Calculated properties

Co₃Ni₂ intermetallic (space group R3̄m), (0001)-oriented surface by RPBE => N adsorption energy (RPBE) 0.37 eV, energy of adsorption of N₂ (GGA-RPBE) -0.06 eV, RPBE ΔΔE_ads (N − N₂) 0.44 eV